Calculated properties

r2SCAN run on Ta2Co3Si [P63/mmc, hexagonal], (20-23)-oriented surface finished: surface energy = 2.91 J/m2
r2SCAN run on CdGaAlSe4 [I-4, tetragonal], (121)-oriented surface finished: surface energy = 0.54 J/m2
r2SCAN run on Mn4Fe2Ga3 [P-3m1, trigonal], (0001)-oriented surface finished: surface energy = 1.44 J/m2
r2SCAN run on scheelite SrWO4 [I41/a, tetragonal], (114)-oriented surface finished: surface energy = 0.66 J/m2
r2SCAN+rVV10 run on HgGa4As4Se [Imm2, orthorhombic], (100)-oriented surface finished: surface energy = 0.72 J/m2
r2SCAN run on AgZn2InS4 [I-4, tetragonal], (110)-oriented surface finished: surface energy = 0.80 J/m2
r2SCAN run on Y3CBi [Cmmm], (110) surface finished: surface energy = 0.78 J/m2
r2SCAN run on HfNb5C4 [C2/m, monoclinic], (11-2)-oriented surface finished: surface energy = 2.14 J/m2